DFT results

At the r2SCAN+rVV10 level, triclinic C10H22I2N10NiS2 (P-1, no. 2) shows an opposite-spin valence band edge below the VBM of 0.25 eV and an E_CBM(opposite spin) − E_CBM of 0.56 eV.

At the DFT (r2SCAN) level, tetragonal Am2O5RaZn (I4/mcm, no. 140) shows an opposite-spin valence band edge below the VBM of 1.90 eV and an E_CBM(opposite spin) − E_CBM of 2.26 eV.

At the r2SCAN+U level, MnFe3Cr2(PO4)6 (P1) shows an opposite-spin valence band edge below the VBM of 0.73 eV and an E_CBM(opposite spin) − E_CBM of 0.55 eV.

At the DFT (r2SCAN) level, triclinic BCeN2 (P-1, no. 2) shows an opposite-spin valence band edge below the VBM of 2.22 eV and an E_CBM(opposite spin) − E_CBM of 0.20 eV.

According to DFT (r2SCAN), orthorhombic B2GdK3O6 (Pnnm, no. 58) has an opposite-spin valence band edge below the VBM of 0.00 eV and an E_CBM(opposite spin) − E_CBM of 0.05 eV.

At the r2SCAN+U+rVV10 level, CsTiSnBr6 (C2) shows an opposite-spin valence band edge below the VBM of 0.24 eV and an E_CBM(opposite spin) − E_CBM of 0.68 eV.

According to r2SCAN+U+rVV10, trigonal Br6CrKV (P-31c, no. 163) has an opposite-spin valence band edge below the VBM of 1.54 eV and an E_CBM(opposite spin) − E_CBM of 1.64 eV.

According to r2SCAN+rVV10, triclinic C9H10EuN3O9 (P-1, no. 2) has an opposite-spin valence band edge below the VBM of 0.01 eV and an E_CBM(opposite spin) − E_CBM of 3.17 eV.

At the DFT (r2SCAN) level, trigonal CrO6TeZn (P-31c, no. 163) shows an opposite-spin valence band edge below the VBM of 0.88 eV and an E_CBM(opposite spin) − E_CBM of 1.27 eV.

At the r2SCAN+U+rVV10 level, Bi2MnBr8 (C2/m) shows an opposite-spin valence band edge below the VBM of 0.49 eV and an E_CBM(opposite spin) − E_CBM of 0.05 eV.

At the r2SCAN+U+rVV10 level, orthorhombic Br9Cs3Ti2 (Cmc2_1, no. 36) shows an opposite-spin valence band edge below the VBM of 1.08 eV and an E_CBM(opposite spin) − E_CBM of 0.53 eV.

According to r2SCAN+rVV10, trigonal Br6KNbRb (P-31c, no. 163) has an opposite-spin valence band edge below the VBM of 1.72 eV and an E_CBM(opposite spin) − E_CBM of 0.46 eV.